Calculated properties

compound; symmetry; system; functional; E_strain [meV atom⁻¹]; mean biaxial stress (tension positive) [GPa]
monoclinic ordered Sr2Cd0.5Hg0.5As2; #8; (001) plane strained biaxially by +1%; DFT-PBEsol; 1.489; 0.848